## amorphous W₂C, spin-restricted, neighbours counted up to 0.45 Å beyond the summed covalent radii
r2SCAN meta-GGA results
remark: a learned potential made the glass
average number of W atoms in the first coordination shell of C: 6.04
average number of C atoms in the first coordination shell of W: 3.02
mean number of like neighbours per W atom: 11.52